Calculated properties

When a dilute S solute in hR24-tungsten triboride (R-3m) is calculated with r2SCAN, the enthalpy of solution of S is 4.29 eV, the sulfur solution energy E_sol at saturation is 5.59 eV, the ΔV per S atom is 7.6 Å³ and the S–vacancy binding energy is 3.26 eV.